Calculated properties

compound & space group & method & remark & formation energy per atom [eV per atom] \\
\hline
cubic CoHgMn$_4$O$_8$ & F$\bar{4}$3m & PBE+U & - & -1.6 \\
Hf3TiO8 & I-42m & DFT-PBEsol & doubtful: it includes the strain energy of another functional's geometry & -3.5 \\
tetragonal CHfN$_2$Ti$_2$ & I4/mmm & DFT-PBEsol & - & -1.6 \\
tetragonal Al$_4$Rh & I4/m & DFT-PBE & doubtful: it includes the strain energy of another functional's geometry & -0.4 \\